Computed values

Task: estimate the PBEsol on HSE06 geometries result for substitutional Mo in C (Fd-3m) (charge 0, spin 1, about Td symmetry, nucleus: Mo with 12 C at 1.86 to 2.59 Å, part of the defect and with the most spin) (remark: transition-metal guests' couplings missed their lab check; the orbital term is left out, and may be large).
Answer: a<sub>iso</sub> for molybdenum-95 29.6 MHz and molybdenum-95 axial hyperfine coupling b (A∥ = a + 2b) 0.00 MHz

Q: What does PBEsol on HSE06 geometries give for Al-site Mo in α-Al<sub>2</sub>O<sub>3</sub> (charge +1, spin 1, about C1 symmetry, nucleus: Mo with 6 O at 1.94 to 2.05 Å, part of the defect and with the most spin) (remark: transition-metal guests' couplings missed their lab check; the orbital term is left out, and may be large)?
A: The a<sub>iso</sub> for molybdenum-95 is 64.0 MHz and the molybdenum-95 axial hyperfine coupling b (A∥ = a + 2b) is -13.0 MHz.